Calculated properties

We ran r²SCAN+rVV10 on the band of the Si-O stretch of O bonded to Hf and Si (mixed with the Hf-O stretch of O bonded to Hf and Si; one mode per cell) at the reacting site before the step O-HfCl3* + H2 → O-HfHCl2* + HCl (earlier: HfCl4 binds at O-H and loses Cl as HCl) on α-cristobalite SiO2(101) with 4.9 single silanols per nm² (1.6 nm² cell) and found that its mean internuclear distance r of the bonds taking part in the stretch is 1.620 Å, its Cartesian force constant of the bonded pair projected onto the bond axis is 23.5 eV/Å² and its fraction of the band's vibrational character from the assigned motion is 55 %.